First-principles data

Li2BeCl4 in I-42m was studied in HSE, where its calculated minimum direct energy gap equals 7.70 eV and its calculated band gap including spin-orbit coupling equals 7.61 eV.
NaRa2NpO6 in Fm-3m was studied in r²SCAN, where its calculated minimum direct energy gap equals 1.35 eV and its calculated band gap including spin-orbit coupling equals 0.95 eV.
Within HSE, Ba2PtSe in R-3m is found to have a calculated minimum direct energy gap of 2.12 eV, a calculated band gap including spin-orbit coupling of 1.90 eV and a calculated lowest direct energy gap with spin–orbit effects of 1.97 eV.
Within HSE, Fr2NaCmI6 in Fm-3m is found to have a calculated minimum direct energy gap of 4.16 eV and a calculated band gap including spin-orbit coupling of 3.71 eV.
C14H15NO4 in C2/c was studied in HSE, where its calculated minimum direct energy gap equals 4.68 eV and its calculated band gap including spin-orbit coupling equals 4.36 eV.
Within HSE, C20H8N2S4 in P21 is found to have a calculated minimum direct energy gap of 2.63 eV and a calculated band gap including spin-orbit coupling of 2.44 eV.
Within HSE, Na2MgF4 in Pbam is found to have a calculated minimum direct energy gap of 8.84 eV and a calculated band gap including spin-orbit coupling of 8.84 eV.
Rh2Zr2O7 in Fd-3m was studied in HSE, where its calculated minimum direct energy gap equals 3.25 eV and its calculated band gap including spin-orbit coupling equals 2.88 eV.
ZnInGaTe2S2 in C2 was studied in HSE, where its calculated minimum direct energy gap equals 1.81 eV, its calculated band gap including spin-orbit coupling equals 1.70 eV and its calculated lowest direct energy gap with spin–orbit effects equals 1.70 eV.
Ba4PdP2 in I-42d was studied in HSE, where its calculated minimum direct energy gap equals 0.99 eV and its calculated band gap including spin-orbit coupling equals 0.99 eV.
C6H22CuN4O8 in P-1 was studied in HSE, where its calculated minimum direct energy gap equals 4.87 eV.
Within HSE, NaTl2IrF6 in Fm-3m is found to have a calculated minimum direct energy gap of 3.65 eV, a calculated band gap including spin-orbit coupling of 3.09 eV and a calculated lowest direct energy gap with spin–orbit effects of 3.09 eV.
Within HSE, K2CaMgSb2 in P-4m2 is found to have a calculated minimum direct energy gap of 1.98 eV, a calculated band gap including spin-orbit coupling of 1.80 eV and a calculated lowest direct energy gap with spin–orbit effects of 1.80 eV.
Within HSE, Rb2LaUTe4 in P2/m is found to have a calculated minimum direct energy gap of 1.25 eV.
Within HSE, Mg2(PO4)Cl in Pna21 is found to have a calculated minimum direct energy gap of 6.89 eV and a calculated band gap including spin-orbit coupling of 6.86 eV.
K2CeSc2S6 in C2/m was studied in HSE, where its calculated minimum direct energy gap equals 2.58 eV and its calculated band gap including spin-orbit coupling equals 2.37 eV.
Bi6O5F8 in P1 was studied in HSE, where its calculated minimum direct energy gap equals 4.24 eV, its calculated band gap including spin-orbit coupling equals 3.61 eV and its calculated lowest direct energy gap with spin–orbit effects equals 3.69 eV.
Within HSE, Ca3PbTe4 in Pmmm is found to have a calculated minimum direct energy gap of 2.14 eV, a calculated band gap including spin-orbit coupling of 1.72 eV and a calculated lowest direct energy gap with spin–orbit effects of 1.72 eV.
NaLiY2F8 in Cmcm was studied in HSE, where its calculated minimum direct energy gap equals 9.60 eV and its calculated band gap including spin-orbit coupling equals 9.59 eV.
Within r²SCAN+rVV10, C28H28N2O8 in P-1 is found to have a calculated minimum direct energy gap of 2.83 eV.
C4H6CaN6O8P2 in P21/c was studied in HSE, where its calculated minimum direct energy gap equals 6.62 eV and its calculated band gap including spin-orbit coupling equals 6.58 eV.
Cd2(AsO4)F in C2/c was studied in HSE, where its calculated minimum direct energy gap equals 3.89 eV and its calculated band gap including spin-orbit coupling equals 3.69 eV.
Within HSE, C18H17N3O in P21 is found to have a calculated minimum direct energy gap of 3.73 eV and a calculated band gap including spin-orbit coupling of 3.71 eV.
Rb2Na2TeSe in P4mm was studied in r²SCAN+rVV10, where its calculated minimum direct energy gap equals 2.48 eV and its calculated band gap including spin-orbit coupling equals 2.23 eV.